Calculated properties

| crystal | space group | method | bulk modulus B$_0$ [GPa] |
|---|---|---|---|
| Tc$_2$MoV$_6$ | P$\bar{3}$m1 | DFT-r2SCAN | 237 |
| Sc$_4$Y$_3$SrS$_8$ | P2/m | DFT-r2SCAN | 93 |
| CsNa2Th4Mg6P6N4F | I4/mmm | DFT-r2SCAN | 62 |
| Be$_4$CuBTe$_6$ | C222 | r²SCAN+rVV10 | 66 |
| GeSi$_2$ | C222$_1$ | r²SCAN+rVV10 | 81 |
| Zr4C3 | I4132 | DFT-r2SCAN | 176 |
| Sc$_2$As | P4/nmm | DFT-r2SCAN | 89 |
| RuMgSi | P4/nmm | DFT (LDA) | 116 |
| Ti$_4$K$_2$O$_9$ | P$\bar{3}$c1 | DFT-r2SCAN | 98 |
| Sr$_5$EuYAlB$_6$O$_{18}$ | P1 | DFT-r2SCAN | 94 |
| Ag$_5$Os$_4$Re$_5$Hf$_{12}$ | Cmmm | DFT-r2SCAN | 183 |
| L21 ZnNi$_2$Ge | - | DFT-PBEsol | 179 |